Simulation summary

We ran HSE06 ΔSCF on r2SCAN+rVV10 geometries on a surface O atom (bonded to 3 Hf, and to Mo of the adsorbate; 1.5 Å below the adsorbate-free surface's top heavy atom) beside the adsorbed product of the step O-H* + MoO2Cl2 → O-MoO2Cl* + HCl on hydroxylated m-HfO$_{2}$($\bar{1}$11) with terminal and bridging OH coverages of 2.3 and 2.3 nm⁻² (adsorbed at a surface density of 0.76 × 10¹⁴ per cm²) (remark: its lab check passed, but had no case like this; the product may have lower forms) and found that its binding energy E$_{b}$ of the oxygen 1s level with respect to the vacuum level of the surface without adsorbates (calibrated to one measured line) is 535.24 eV and its O 1s core-level shift with respect to the substrate line is 0.04 eV.

When an added O atom (bonded to 2 Hf at 2.04 to 2.09 Å and 1 Ti at 2.41 Å; 2.1 Å into the monoclinic HfO2(001) from the electrode's outer plane) at interstitial O (2.1 Å into the monoclinic HfO2(001) from the electrode's outer plane) in a stack of Ti$_{3}$AlC–monoclinic HfO$_{2}$–Ti$_{3}$AlC junction with all three layers (001)-oriented is calculated with PBEsol ΔSCF on r2SCAN geometries (remark: atoms' shifts narrowly missed their lab check; one small model of the interface; includes a wider rearrangement of the stack; the stack's own moments are left out; the oxide's binding energies are probably too high), the O 1s BE (vs. E$_{F}$, calibrated to one measured line) is 530.62 eV.

When a surface O atom (bonded to Si, and to Hf of the adsorbate; 0.3 Å below the adsorbate-free surface's top heavy atom) beside the adsorbed product of the step O-Hf(OMe)3* + H2S → O-Hf(OMe)2(SH)* + MeOH (earlier: Hf(OMe)4 monomer binds at O-H and loses OMe as MeOH) on α-cristobalite SiO$_{2}$(101) surface with 4.9 single silanol groups per nm² (adsorbed at a surface density of 0.61 × 10¹⁴ per cm²) is calculated with HSE06 ΔSCF on r2SCAN+rVV10 geometries (remark: its lab check passed, but had no case like this; the product may have lower forms), the binding energy E$_{b}$ of the oxygen 1s level with respect to the vacuum level of the surface without adsorbates (calibrated to one measured line) is 536.81 eV and the O 1s core-level shift with respect to the substrate line is -1.14 eV.

When an O atom (in CH3O2S; bonded to S, and to W of the surface; one of 2 alike) of reacted MeSO3H (split into CH3O2S (on W) and OH (on W)) on bare W(110) (coverage 0.88 per nm²) is calculated with r2SCAN ΔSCF on r2SCAN+rVV10 geometries (remark: its lab check passed, but had no case like this; other products may be lower), the O 1s BE (vs. E$_{F}$, one-point calibration to experiment) is 531.37 eV.

When an O atom (bonded to H and C, and to Ti of the surface) of intact adsorbed tBuCOOH on bare TiN(100) surface (adsorbed at a surface density of 0.86 × 10¹⁴ per cm²) is calculated with r2SCAN ΔSCF on r2SCAN+rVV10 geometries (remark: its lab check passed, but had no case like this; at best metastable, as a reacted form is lower), the O 1s BE (vs. E$_{F}$, one-point calibration to experiment) is 533.20 eV.

When a surface O atom (bonded to 2 Ga, and to Mo of the adsorbate; 1.9 Å below the adsorbate-free surface's top heavy atom) beside the adsorbed product of the step O-H* + MoO2Cl2 → O-MoO2Cl* + HCl on hydroxylated (010) surface of β-Ga$_{2}$O$_{3}$ with OH densities of 5.8 nm⁻² (terminal) and 5.8 nm⁻² (bridging) (adsorbed at a surface density of 0.73 × 10¹⁴ per cm²) is calculated with r2SCAN ΔSCF on r2SCAN+rVV10 geometries (remark: its lab check passed, but had no case like this; the product may have lower forms), the binding energy E$_{b}$ of the oxygen 1s level with respect to the vacuum level of the surface without adsorbates (calibrated to one measured line) is 536.29 eV, the O 1s core-level shift with respect to the substrate line is 0.55 eV, the initial-state contribution to the O 1s core-level shift relative to the substrate peak is 0.74 eV and the O 1s final-state shift vs. the substrate line is -0.19 eV.

We ran PBEsol ΔSCF on r2SCAN+rVV10 geometries on a surface O atom (bonded to H and In, and to Al of the adsorbate; 0.3 Å above the adsorbate-free surface's top heavy atom) beside the adsorbed product of the step O-AlMe2* + H2O → O-AlMe(OH)* + CH4 (earlier: AlMe3 monomer binds at O-H and loses Me as CH4) on OH-terminated amorphous InGaZnO$_{4}$ (6.9 OH nm⁻²) (adsorbed at a surface density of 0.86 × 10¹⁴ per cm²) (remark: its lab check passed, but had no case like this; one small patch, and a learned potential made the glass; the surface is metastable, as it has a lower form; the product may have lower forms) and found that its binding energy E$_{b}$ of the oxygen 1s level with respect to the vacuum level of the surface without adsorbates (calibrated to one measured line) is 536.95 eV and its O 1s core-level shift with respect to the substrate line is 2.31 eV.

We ran PBEsol ΔSCF on r2SCAN+rVV10 geometries on an O atom (bonded to H and C; donating an H bond to O) of intact adsorbed tBuCOOH on Ru(0001) slab with an ordered (2×2) overlayer of O adatoms in threefold hcp positions (¼ monolayer) (adsorbed at a surface density of 0.99 × 10¹⁴ per cm²) (remark: its lab check passed, but had no case like this) and found that its O 1s BE (vs. E$_{F}$, one-point calibration to experiment) is 533.15 eV.

When an O atom (bonded to C, and to Si of the surface) of intact adsorbed acetone on clean NiSi(010) (Pnma setting, b the shortest axis) (adsorbed at a surface density of 0.89 × 10¹⁴ per cm²) is calculated with PBEsol ΔSCF on r2SCAN+rVV10 geometries (remark: its lab check passed, but had no case like this; the thin slab distorts; the surface is metastable, as it has a lower form), the O 1s BE (vs. E$_{F}$, one-point calibration to experiment) is 531.07 eV.

When an O atom (bonded to 2 Si of the surface) of reacted O3 (split into O (on Si) and O2 (on N and Si)) on bare β-Si$_{3}$N$_{4}$ (0001) surface (adsorbed at a surface density of 0.67 × 10¹⁴ per cm²) is calculated with PBEsol ΔSCF on r2SCAN+rVV10 geometries (remark: its lab check passed, but had no case like this; the surface is metastable, as it has a lower form; other products may be lower), the binding energy E$_{b}$ of the oxygen 1s level with respect to the vacuum level of the surface without adsorbates (calibrated to one measured line) is 537.31 eV.

When a surface O atom (bonded to 3 In; 0.6 Å below the surface's top heavy atom; one of 9 alike) of fluorinated bixbyite In$_{2}$O$_{3}$(111) surface (3.4 bridging F/nm²) is calculated with r2SCAN ΔSCF on r2SCAN+rVV10 geometries (remark: its lab check passed, but had no case like this), the vacuum-referenced O 1s core-level binding energy calibrated against one experimental peak is 535.25 eV, the O 1s core-level shift with respect to the substrate line is -0.14 eV, the initial-state contribution to the O 1s core-level shift relative to the substrate peak is -0.17 eV and the O 1s final-state shift vs. the substrate line is 0.03 eV.

When an O atom (bonded to C, and to 2 Mo of the surface) of intact adsorbed RuCpEt(CO)2 on Mo(110), with half a layer of O in threefold hollows (2×1) (coverage 0.89 per nm²) is calculated with RPBE ΔSCF on r2SCAN+rVV10 geometries (remark: its lab check passed, but had no case like this), the O 1s BE (vs. E$_{F}$, one-point calibration to experiment) is 531.66 eV.

When a surface O atom (bonded to 2 H and Zr; donating 2 H bonds to O; 0.6 Å above the adsorbate-free surface's top heavy atom) beside reacted HCOOH (split into CHO2 (on Zr) and H (on O)) on ($\bar{1}$11)-oriented monoclinic ZrO$_{2}$ after surface hydroxylation (4.5 × 10¹⁴ OH/cm² in bridging sites) (adsorbed at a surface density of 0.75 × 10¹⁴ per cm²) is calculated with PBEsol ΔSCF on r2SCAN+rVV10 geometries (remark: its lab check passed, but had no case like this; other products may be lower), the binding energy E$_{b}$ of the oxygen 1s level with respect to the vacuum level of the surface without adsorbates (calibrated to one measured line) is 537.85 eV and the O 1s core-level shift with respect to the substrate line is 3.02 eV.

We ran HSE06 ΔSCF on r2SCAN+rVV10 geometries on an O atom (bonded to C and Si; one of 3 alike) of intact adsorbed Si(OEt)4 on clean Si(100)-p(2×2) with buckled dimers (adsorbed at a surface density of 0.85 × 10¹⁴ per cm²) (remark: its lab check passed, but had no case like this; at best metastable, as a reacted form is lower) and found that its binding energy E$_{b}$ of the oxygen 1s level with respect to the vacuum level of the surface without adsorbates (calibrated to one measured line) is 538.06 eV.

When an O atom (bonded to 1 Si at 1.64 Å and 2 Ru at 2.17 to 2.24 Å; 1.7 Å into the amorphous SiO2 from the electrode's outer plane) in a stack of Ru(0001)/a-SiO$_{2}$/Ru(0001) stack with 1.1 extra O atoms per nm² is calculated with PBEsol ΔSCF on r2SCAN geometries (remark: atoms' shifts narrowly missed their lab check; one small model of the interface; the oxide's binding energies are probably too high), the O 1s BE (vs. E$_{F}$, calibrated to one measured line) is 530.67 eV.

We ran RPBE ΔSCF on r2SCAN+rVV10 geometries on a surface O atom (bonded to H and 2 Ir; donating an H bond to Br; 0.4 Å above the adsorbate-free surface's top heavy atom) beside reacted HBr (split into Br (on Ir) and H (on O)) on p(2×2)-O/Ir(111) (0.25 ML, fcc hollow) (adsorbed at a surface density of 0.98 × 10¹⁴ per cm²) (remark: other products may be lower) and found that its O 1s BE (vs. E$_{F}$, one-point calibration to experiment) is 530.55 eV.